Simulation summary

SrLa<sub>3</sub>Al<sub>4</sub>O<sub>12</sub> [Im-3m] | r2SCAN | density 6.13 g/cm³ | energy above competing phases 21 meV/atom | cohesive energy 6.53 eV/atom | states at Fermi level 0.42 per eV per atom